GeMoSi3W (space group Amm2, #38), uniaxially strained by -2.25% along [001] / DFT (PBE) / strain energy per atom: 10.26 meV atom⁻¹ / σ_uniaxial (tensile > 0): -10.75 GPa
Al2NiRu (space group P4/mmm, #123), (001) biaxial strain, ε = +2% / DFT (PBEsol) / density of states within about 0.2 eV of the Fermi energy: 0.344 states/eV per atom / ⟨vF⟩: 5.359 10⁵ m/s / strain energy per atom: 10.04 meV atom⁻¹ / ⟨σ∥⟩ (tension positive): 6.652 GPa
AlBi2CoO6 (space group Pmm2, #25), (001) biaxial strain, ε = -1.6% / rev-vdW-DF2 (remark: not the ground state; doubtful: the gap is so narrow that the bands may be crossed or inverted) / computed bandgap energy: 0.10 eV
C5Ge2Si5 (space group Cm, #8), under 8 GPa pressure / r2SCAN meta-GGA (remark: doubtful: the cells may differ in a second way, such as a distortion that only some of them made, so their differences needn't come from the stated change) / V/N: 12.3 Å³ per atom